First-principles data

r2SCAN run on 2H-AlN, oxygen-carbon pair (O(N)–C(N)), Cs-symmetric defect, net charge 0 finished: average C–Al bond length over 4 bonds to the defect C = 1.892 Å, average O–Al bond length over 3 bonds to the defect O = 1.940 Å, total magnetic moment (spin contribution) = 0 μ_B